DFT results

LiSn intermetallic (P2/m, #10), (110) slab, 10.8 Å thick film by PBE (remark: doubtful) => near-Fermi-level density of states (DOS, window half-width ≈ 0.2 eV) 0.341 states/eV per atom
caesium iodide (CsI) (Fm-3m, #225), (001) slab, 7.6 Å thick film by LDA => electron affinity 1.1 eV; vs observed: CsI (Pm-3m): electron affinity 0.1 eV
ThCd3 intermetallic, thin (0001)-oriented layer, t ≈ 10 Å, outermost Cd atoms replaced with Zn by PBEsol => WF 3.4 eV
stranskiite (CuZn2As2O8), (001) slab, 6.3 Å thick film by PBEsol => ionization potential 7.3 eV
delta-molybdenum mononitride (P6_3mc, #186), W incorporated on the Mo sublattice (site 2 of 2), site fraction 1/16 by PBEsol => energy of substitution 0.4 eV
MgCdHg3S5 (Imm2) by r²SCAN => calculated band gap 0.7 eV
Ta2O5 (Pmmn), (010) surface, 6.5 Å film by LDA => ionization potential 5.8 eV
yttrium scandium aluminum nitride YSc3AlN5 (Cm, #8), Mn incorporated on the Sc sublattice (site 3 of 3), site fraction 1/9 by revTPSS (remark: doubtful: the moment doesn't fit the electron count, so bands are partly filled on this k-mesh) => calculated maximum gap around the Fermi energy 0.244 eV, calculated HOMO-LUMO energy gap ΔEHL 0.000 eV